Simulation summary

Li2AgBiBr6 (R3), biaxial ε∥ = +2%, (0001) plane by GGA-PBEsol (remark: without LO-TO splitting) → highest Γ-point phonon frequency 222 cm⁻¹
ScB3N4 (P-4m2) by r²SCAN → density ρ 3.658 g/cm³, mean nearest-neighbour distance 1.660 Å, lattice constant a 2.717 Å, cell parameter along the c axis 8.205 Å, mean distance between the scandium site and the 4 closest atoms 2.010 Å
HfZrNi4Cu6 (Immm) by HSE → heat of formation -0.1 eV per atom
Be3ZnSeTe3 (Pm), biaxial ε∥ = -2%, (100) plane by GGA-PBEsol → frequency of the lowest Γ-point optical mode (negative values denote imaginary frequencies) 51.71 cm⁻¹
Rb2NbSeBr4Cl (I4mm) by r²SCAN → ω_max(Γ) of the simulation cell 344.8 cm⁻¹, ΔH_mix relative to Rb2NbSeCl5 (I4mm) and Rb2NbSeBr5 (I4mm) 6.580 meV per atom
CaInSe2 (P4/mmm) by GGA-PBEsol → elastic tensor component C13 38.41 GPa, elastic tensor component C33 82.32 GPa, elastic tensor component C44 14.23 GPa, Hill-averaged Poisson ratio 0.329, polycrystalline longitudinal sound velocity 4.009 km s⁻¹, speed of sound (shear waves, polycrystal) 2.025 km s⁻¹
ZnTl2Se4 (I-42m) by r²SCAN+rVV10 → hole conductivity effective mass (directional harmonic mean) 0.128 m_e
ZnHg3Te4 (R3m), in the ZnCd3Te4 lattice by r²SCAN (remark: without LO-TO splitting) → highest Γ-point phonon frequency 177 cm⁻¹